Simulation summary

| Compound | Method | Distance to the nearest Mo atom (at its lowest site) [Å] | Height above the clean surface's outermost atom (at its lowest site) [Å] | Bader charge (at its lowest site) [e] | Magnitude of its Hirshfeld spin moment (at its lowest site) [μB] |
|---|---|---|---|---|---|
| a single Ni adatom on bare β-Mo2N(001) | rev-vdW-DF2 | 2.51 | 1.05 | -0.40 | 0.00 |